Computed values

Task: estimate the r2SCAN result for Ce5Th3N8 (#166).
Answer: electronic density of states at the Fermi level N(E_F) 0.75 per eV per atom

Q: What does r2SCAN give for Th2BeSiC (#11)?
A: The electronic density of states at the Fermi level N(E_F) is 0.33 per eV per atom.

Task: estimate the r2SCAN result for Co8Ga (#139).
Answer: electronic density of states at the Fermi level N(E_F) 0.59 per eV per atom

Q: What does r2SCAN give for YTi3 (#194)?
A: The electronic density of states at the Fermi level N(E_F) is 0.90 per eV per atom.